hydroxylated wurtzite ZnO(0001) (5.6 bridging OH/nm²), Cl atom (in Cl4Ta; bonded to Ta; Cl-Ta 2.42 Å) of reacted TaCl5 (split into Cl4Ta (on O and Zn) and Cl (on Zn)), areal coverage of 0.92 per square nanometer by r2SCAN+rVV10 (remark: the slab has an unscreened polarization field; other products may be lower) => height above the adsorbate-free surface's top heavy atom 3.3 Å
bare monoclinic ZrO2(-111), Cl atom (bonded to Mo, and to Zr of the surface; Cl-Mo 2.70 Å, Cl-surface Zr 2.56 Å) of intact adsorbed MoOCl4, coverage 0.75 per nm² by r2SCAN+rVV10 (remark: partly dissociated, with a bond stretched by over 18%) => height above the adsorbate-free surface's top heavy atom 1.7 Å
bare cubic TaN(100), distorted, N atom (bonded to 2 C and Ta, and to Ta of the surface; N-C 1.47 Å, N-Ta 2.27 Å, N-surface Ta 2.33 Å) of intact adsorbed Ta(NMe2)5, coverage 0.65 per nm² by r2SCAN+rVV10 (remark: the thin slab distorts; the surface is metastable, as it has a lower form; partly dissociated, with a bond stretched by over 18%) => height above the adsorbate-free surface's top heavy atom 1.8 Å
fluorinated (001) surface of monoclinic HfO2 with a bridging F coverage of 7.6 nm⁻², F atom (bonded to Mo; F-Mo 1.83 Å) of intact adsorbed MoF6, areal coverage of 0.95 per square nanometer by r2SCAN+rVV10 (remark: one of several forms of this termination; the surface is metastable, as it has a lower form; partly dissociated, with a bond stretched by over 18%; at best metastable, as a reacted form is lower) => height above the adsorbate-free surface's top heavy atom 2.9 Å
Si(100)-(2×1) with every dimer capped by one OH and one H, the OH groups aligned on one side of the row, F atom (bonded to Ta; F-Ta 1.85 Å) of intact adsorbed TaF5, areal coverage of 0.85 per square nanometer by r2SCAN+rVV10 (remark: the surface is metastable, as it has a lower form) => height above the adsorbate-free surface's top heavy atom 2.8 Å
clean (10-10)-oriented GaN surface, F atom (bonded to Mo, and to Ga of the surface; F-Mo 2.11 Å, F-surface Ga 2.04 Å; one of 2 alike) of intact adsorbed MoF6, areal coverage of 1.01 per square nanometer by r2SCAN+rVV10 => height above the adsorbate-free surface's top heavy atom 1.6 Å
bare anatase TiO2(101), F atom (in C4F6; bonded to C, and to Ti of the surface; F-C 1.32 Å, F-surface Ti 2.55 Å) of reacted hexafluorobutadiene (rearranged), coverage 0.86 per nm² by r2SCAN+rVV10 (remark: other products may be lower) => height above the adsorbate-free surface's top heavy atom 1.5 Å
bare hexagonal La2O3(0001), F atom (in F5Mo; bonded to Mo, and to 2 La of the surface; F-Mo 1.93 Å, F-surface La 2.84 to 2.87 Å; one of 2 alike) of reacted MoF6 (split into F5MoO (with O from the slab, on La) and F (on La)), coverage 0.83 per nm² by r2SCAN+rVV10 (remark: other products may be lower) => height above the adsorbate-free surface's top heavy atom 1.3 Å
bare bixbyite In2O3(111), Cl atom (in Cl3Si; bonded to Si; Cl-Si 2.10 Å) of reacted SiCl4 (split into Cl3Si (on O) and Cl (on In)), coverage 0.56 per nm² by r2SCAN+rVV10 (remark: other products may be lower) => height above the adsorbate-free surface's top heavy atom 1.6 Å
bare Cu(111) surface, F atom (in F5Mo; bonded to Mo, and to Cu of the surface; F-Mo 1.94 Å, F-surface Cu 2.14 Å; one of 2 alike) of the adsorbed product of the step MoF6 → MoF5* + F*, areal coverage of 1.14 per square nanometer by r2SCAN+rVV10 (remark: may be in another magnetic state; the product may have lower forms) => height above the adsorbate-free surface's top heavy atom 2.2 Å